First-principles data

r2SCAN gives Ti₄IrZn (space group #123) an E_f of -0.48 eV atom⁻¹.
r2SCAN gives La₂Ga₃Al₃ (space group #6) a N_5d(E_F) of La in states/(eV·La atom) of 0.43, a N_4f(E_F) of La in states/(eV·La atom) of 0.068, a N_4s(E_F) of Ga in states/(eV·Ga atom) of 0.018, a N_4p(E_F) of Ga in states/(eV·Ga atom) of 0.19 and a N_3p(E_F) of Al in states/(eV·Al atom) of 0.21.
r2SCAN+U+rVV10 shifted to the HSE06 gap predicts that NaMnInCl₄ (space group #11) has an index of refraction for b-polarized light (589 nm) of 1.86, a refractive index n_a at 589 nm of 1.90 and a refractive index at 589 nm normal to the ab plane of 1.94.
r2SCAN+U predicts that Sr₃Fe₂O₄Cl₂ (space group #139) has a V_zz at the Cl nucleus of -0.136 ×10²¹ V/m², an EFG asymmetry (Cl) of 0.00, a modulus of the chlorine nuclear quadrupole coupling e²Qq/h of 0.269 MHz and a highest NQR transition frequency for Cl of 0.135 MHz.